formula & symmetry & system & functional & remark & result & observed \\
\hline
ZrGeO4 & I-4m2 & at 4 GPa & DFT (PBE) & - & electron effective mass 0.62 m_e & - \\
CsCl-type YZn & - & - & DFT (PBE) & - & calculated band gap 0.00 eV & band gap = 0 eV (a metal, no gap) \\
PtAgRh₃ & R3m & - & PET-OMAD-S (machine-learned potential) & - & volume 14.4 Å³/atom & - \\
TaSiC₂ & P6₃mc & (0001) biaxial strain, ε = +3.6% & SevenNet-0 (machine-learned potential) & doubtful: it relaxed to a cell whose proportions differ from the given one's by over 8% & volume 12.3 Å³/atom & - \\
TaV3C4 & P-6m2 & - & MACE-MPA-0 (machine-learned potential) & - & bulk modulus 224 GPa & - \\
PdPt₃Ni₄Si₈ & Pm & - & DFT (PBE) & - & volume 13.9 Å³/atom & - \\
InAuO & P4/mmm & - & DFT (PBE) & - & volume 18.3 Å³/atom & - \\
yttrium platinum bismuthide & F4̄3m & - & DFT (PBEsol) & - & bulk modulus 98 GPa & - \\
titanium orthosilicate & I4̄ & +1% biaxial strain in (110), no Poisson relaxation & rigid-ion Morse (force field) & - & energy relative to the unstrained cell 2.819 meV/atom; mean in-plane stress, positive in tension 2.208 GPa & - \\
cesium silver antimony chloride double perovskite & - & (001) biaxial strain, ε = +3% & DFT (PBEsol) & - & static dielectric constant 18.1 & - \\
A15 vanadium-gallium & - & - & SevenNet-l3i5 (machine-learned potential) & - & formation energy -0.17 eV/atom & - \\
Ta₃Ge₅ & Pmmm & - & PET-OMat-S (machine-learned potential) & - & formation energy 0.00 eV/atom & - \\
YFeTe3 & Pm-3m & - & DFT-LDA & - & calculated band gap 0.00 eV & - \\
Al₂AsSb & R3m & (0001) biaxial strain, ε = -0.75% & PBE+D3 & - & energy relative to the unstrained cell 1.222 meV/atom; mean in-plane stress, positive in tension -1.001 GPa & - \\
TaPtS₄ & C2/m & at 1 gigapascals & PBE+D3(BJ) & - & density of states within about 0.2 eV of the Fermi level 0.554 states/eV per atom & - \\
Ga3AlAs4 & I-42m & +1% uniaxial strain along [100] & SCAN & - & electron effective mass 0.06 m_e & - \\